Simulation summary

formula; space group; case; method; remark; result; observed
Ruddlesden-Popper Sr3Fe2O6; I4/mmm, No. 139; (103) surface, top layer Sr, then 2 O; r²SCAN+U; -; moment within spheres of topmost atoms (Fe) 3.63 μB; -
Li2Pd; P6/mmm, No. 191; (0001) surface, top layer a half layer of Li, then Pd; DFT-r2SCAN; -; tensile surface stress averaged over directions 1.1 N/m; -
příbramite (CuSbSe2); Pnma; (100) surface, ending in 2 Se over Sb, from the bulk band edges; DFT-HSE06; -; electron affinity 4.19 eV; CuSbSe2 (Pnma): electron affinity 3.84 eV (hydrazine solution-processed film, from valence band edge plus gap)
phenacite-type trigermanium tetranitride; -; Al atom occupying a Ge lattice site (AlGe); r²SCAN with HSE06 band edges; further charges may be stable; "transition level above valence band (0/-1) 0.95 eV; transition level below conduction band (0/-1) 2.75 eV"; -
LiNbO3-type magnesium titanium trioxide; -; H interstitial (H_i); r²SCAN with HSE06 band edges; -; "transition level above valence band (+1/0) 4.21 eV; transition level below conduction band (+1/0) 0.90 eV"; -
half-Heusler MnIrSb; F-43m, No. 216; (100) surface, top layer a half layer of Ir, then MnSb; DFT-r2SCAN; -; moment within spheres of topmost atoms (Mn) 3.96 μB; -
BaAlSiH; P3m1, No. 156; (10-10) surface, top layer Ba, then Si, from the bulk band edges; DFT-r2SCAN; -; ionization energy 2.03 eV; -
La1.25Gd0.75O3; Ia-3; random alloy; DFT-r2SCAN; -; "mean nearest neighbour distances (La–O) 2.43 Å; mean nearest neighbour distances (Gd–O) 2.35 Å"; -
ReO3-type scandium(III) fluoride; -; O atom occupying a F lattice site (OF); r²SCAN with HSE06 band edges; -; "unpaired electrons (charge +2) 1; unpaired electrons (charge +1) 2; unpaired electrons (charge 0) 1; unpaired electrons (charge -1) 0.00"; -
Mn5Co; Cmmm, No. 65; (110) surface, top layer a half layer of Mn, then Mn, Mn and Co; DFT-r2SCAN; -; work function 3.65 eV; -
molybdenite (moly disulfide); P6_3/mmc, No. 194; Ti–O defect pair (TiMo–OS); DFT-HSE06; -; "binding energy (positive if they attract) (Fermi level at the valence band's top) 0.43 eV; binding energy (positive if they attract) (Fermi level at mid-gap) 0.30 eV; binding energy (positive if they attract) (Fermi level at the conduction band's bottom) 0.30 eV; binding energy (positive if they attract) (between neutral defects) 0.43 eV"; -
AuCrS2; R-3m, No. 166; (10-11) surface, top layer a half layer of Cr, then S; DFT-r2SCAN; -; moment within spheres of topmost atoms (Cr) 2.75 μB; -
AgGeSiP3; Cm; (100) surface, ending in P over Si; DFT-r2SCAN; -; work function 5.13 eV; -
BiGaS3; Ama2, No. 40; -; r²SCAN+rVV10; -; "exfoliation energy 13.0 meV/Å²; exfoliation energy 31 meV/atom; exfoliation energy from a better stacking 16.1 meV/Å²"; -
Ag2Al2Se3S; C2; Ce on Ag's site; r²SCAN with HSE06 band edges; -; emission width at 300 K (hole capture at charge +1) 0.26 eV; -
RbSn2Br5; I4/mcm, No. 140; (001) surface, top layer a half layer of Sn2Br, then 2 Br, from the bulk band edges; r²SCAN+rVV10; -; electron affinity 3.53 eV; -
Zn0.625Cu0.375WO4; P2/c; random alloy; DFT-HSE06; -; calculated band gap 3.28 eV; -
Zr3SnO8; P-43m, No. 215; (111) surface, top layer O, then 3 O, from the bulk band edges; DFT-HSE06; -; electron affinity 2.48 eV; -
wurtzite GaN; P63mc; Ge on Ga's site next to interstitial H; DFT-r2SCAN; -; "metastable transition level above valence band (+2/+1) 2.26 eV; metastable transition level above valence band (+1/0) 1.02 eV"; -
TlSnPS4; Pna2_1, No. 33; (100) surface, top layer S, then S and Tl, from the bulk band edges; DFT-HSE06; -; ionization energy 5.59 eV; -
CoTa8Se8; Pnma, No. 62; Se vacancy diffusion, path: the easiest; r²SCAN on a learned potential's paths; -; migration barrier 2.14 eV; -
ordered Mg0.25Zn0.75O; Cm, No. 8; (11-1) surface, top layer MgZnO2, then Zn2O2, from the bulk band edges; DFT-r2SCAN; -; ionization energy 5.57 eV; -
MgTe2O5; Pbcn, No. 60; (001) surface, top layer Te, then O; DFT-r2SCAN; -; calculated gap at face 2.74 eV; -
PbF2; Fm-3m; (110) surface, ending in half a plane of PbF2 over PbF2, from the bulk band edges; DFT-r2SCAN; -; electron affinity 1.83 eV; -